Calculated properties

At the HSE06 level, Cs$_{2}$MgCl$_{4}$(100) in I4/mmm, No. 139 (10.1 Å slab) shows a conduction band minimum below the vacuum level of 1.15 eV.
At the r²SCAN level, Cs$_{2}$Tl$_{3}$I$_{4}$Br in C2/m, No. 12 shows a cell volume per atom of 48.4 Å³ per atom.